Simulation summary

* a-SiO2 with a surface OH coverage of 4.1 per nm², Mo(CO)6 adsorbed on a full inhibitor layer of HCOOH (bound by HCOOH + OH* → CHO2* + H2O; 4.1 per nm²), 1.45 nm² surface unit cell: r2SCAN+rVV10 (remark: one patch of a glass that a learned potential made; the slab has a lower form) d(O_mol···H_inh), shortest 2.59 angstrom, z(Mo, precursor) − z(top heavy atom, undisturbed layer) 1.2 angstrom, net Bader charge on the adsorbed molecule 0.00 e
* clean (0001) surface of ruthenium, tricarbonyl(trimethylenemethane)ruthenium adsorbed on a full inhibitor layer of butylphosphonic acid (bound by BuPO3H2 → PC4H10O3* + ½ H2; 5.7 per nm²), 1.57 nm² surface unit cell: r2SCAN+rVV10 (remark: the reference layer relaxed to a lower form) d(O_mol···H_inh), shortest 2.52 angstrom, z(Ru, precursor) − z(top heavy atom, undisturbed layer) 2.5 angstrom, net Bader charge on the adsorbed molecule -0.01 e
* clean (110) surface of molybdenum, tricarbonyl(cycloheptatriene)molybdenum adsorbed on a full inhibitor layer of butanethiol (bound by BuSH → C4H9S* + ½ H2; 5.9 per nm²), less one molecule per cell,, 1.54 nm² surface unit cell: r2SCAN+rVV10 d(O_mol···H_inh), shortest 2.50 angstrom, z(Mo, precursor) − z(top heavy atom, undisturbed layer) 2.6 angstrom, net Bader charge on the adsorbed molecule -0.19 e
* clean (111) surface of copper, RuO4 adsorbed on a full inhibitor layer of hexanethiol (bound by HexSH → C6H13S* + ½ H2; 6.1 per nm²), 1.48 nm² surface unit cell: r2SCAN+rVV10 (remark: the adsorbed precursor has a lower state, perhaps behind a barrier) d(O_mol···H_inh), shortest 2.50 angstrom, z(Ru, precursor) − z(top heavy atom, undisturbed layer) 3.1 angstrom, net Bader charge on the adsorbed molecule -0.39 e
* clean (110) surface of tungsten, Hf(NO3)4 adsorbed on a full inhibitor layer of acetic acid (bound by AcOH → C2H3O2* + ½ H2; 7.4 per nm²), 1.48 nm² surface unit cell: r2SCAN+rVV10 (remark: the adsorbed precursor is ionized, so this holds only at about one per cell) d(O_mol···H_inh), shortest 2.51 angstrom, z(Hf, precursor) − z(top heavy atom, undisturbed layer) 4.1 angstrom, net Bader charge on the adsorbed molecule -0.49 e